CaPd(BO3)2 (R-3) by DFT-r2SCAN => energy separation between the two highest valence bands 0.11 eV
Cu₂S (cuprous sulfide) (Pn3̄m, no. 224) by DFT-r2SCAN => energy separation between the two highest valence bands 0.00 eV